Calculated properties

| Crystal | Symmetry | Case | Method | Remark | Result |
|---|---|---|---|---|---|
| Pt7Ni | Fm-3m, no. 225 | -1% uniaxial strain along [111] | MACE-MPA-0 (machine-learned potential) | - | V/N 15 Å³/atom |
| CS2 | Pnma, no. 62 | - | rVV10 | - | ΔHf 0.1 eV per atom |
| MnZrO3 | R3c | - | r2SCAN | - | V/N 12 Å³/atom |
| Pd2Al | P63/mmc, no. 194 | - | PBEsol | - | V/N 14 Å³/atom |
| Rb2SeI6 | Fm-3m, no. 225 | - | PET-MAD-S 1.6 (machine-learned potential) | without LO-TO splitting | highest optical phonon frequency at Γ 183 cm⁻¹ |
| C4H9NO4Se | Pc, no. 7 | - | TASK | - | calculated band gap 4.9 eV |
| C6H8N2O4 | P21/c, no. 14 | - | LDA | - | calculated lowest direct band-gap energy E_dir 2.895 eV |
| Pb2ScNbO6 | C2/m, no. 12 | - | MACE-MPA-0 (machine-learned potential) | - | bulk modulus 152 GPa |
| CsAgS3 | C2/c, no. 15 | +1% biaxial strain in the (001) plane | HSE06 | - | calculated lowest direct band-gap energy E_dir 2.784 eV; directionally averaged hole effective mass (harmonic mean) 4.239 m₀; strain energy per atom 0.124 meV/atom; avg. in-plane stress (+ = tension) 0.122 GPa |
| NbGeC2 | P3m1 | +2% biaxial strain in the (0001) plane | LDA | - | V/N 13 Å³/atom |
| PbCrF6 | R-3m, no. 166 | - | rSCAN | - | electronic density of states near the Fermi level (within about 0.2 eV) 0.651 states/eV per atom; spin polarisation near the Fermi level 100 %; maximum atom-resolved spin moment 2.036 μ_B |
| Sc3InAl2N6 | Amm2, no. 38 | +2.4% uniaxial strain along [010] | B1WC | - | calculated lowest direct band-gap energy E_dir 1.859 eV |
| Hg2SnSiAs4 | Fmm2, no. 42 | - | r2SCAN | - | calculated band gap 0.0 eV |
| NbS | P63/mmc, no. 194 | started as wurtzite | MS-PBEl | - | ΔHf -0.3 eV per atom |
| HfSe3 | P21/m, no. 11 | -1% biaxial strain in the (001) plane | r2SCAN+D3(BJ) | - | threshold energy for strong absorption (10 per micrometer) 1.708 eV; optical reflectance for 589 nm light 33.89 %; refractive index at 589 nm 3.513; k at 589 nm 0.943; refractive index at 193 nm 1.870; k at 193 nm 2.171 |
| HgTa2O6 | P42/mnm, no. 136 | -1.5% biaxial strain in the (001) plane | SevenNet-l3i5 (machine-learned potential) | - | V/N 13 Å³/atom |